Calculated properties

Ir(C2H4)2Cp adsorbed on Ir(111) precovered with 3.7 NH per nm², lateral cell area: 1.61 nm² | rev-vdW-DF2 (remark: the layer has a lower arrangement that the search missed; the search may have missed a lower arrangement of the layer) | longest Ir-C bond length in the adsorbate: 2.31 Å | r_max(C–C), adsorbate-internal bonds: 1.44 Å